We ran DFT (PBEsol) on ZnY2GeN4 in Fmm2 and found that its volume per atom is 14.5 Å³/atom.
When orthorhombic TaMoS3Se in No. 26 is calculated with r²SCAN+D3(BJ), the volume per atom is 19.4 Å³/atom.
When GaAl2NP2 in Imm2 is calculated with MACE-MPA-0 (machine-learned potential), the volume per atom is 17.1 Å³/atom.
We ran MACE-MPA-0+D3(BJ) (machine-learned potential) on monoclinic CdZn2Se3 in No. 9 and found that its volume per atom is 24.6 Å³/atom.